Computed values

V_O–N complex near the a-HfO2/a-In3GaZn2O8 interface, 6.4 angstroms inside the In3GaZn2O8 (amorphous) from interface 1 by HISS (remark: one site in one model; a metastable level in HSE06; the defect moves or rebonds away from this site; includes a wider rearrangement of the stack; its depth differs with its charge; the same calculation in HSE06 missed its lab check) → E(+4/+3) − EV, with EV of amorphous In3GaZn2O8 1.91 eV
N on O's site with added H near the interface of amorphous Al2O3 on amorphous In3GaZn2O8, 0.1 Å into the amorphous In3GaZn2O8 from interface 1 by HISS (remark: one site in one model; a metastable level in HSE06; the glass itself may hold the carrier; includes a wider rearrangement of the stack; the same calculation in HSE06 missed its lab check) → E(+2/+1) − EV, with EV of amorphous In3GaZn2O8 2.99 eV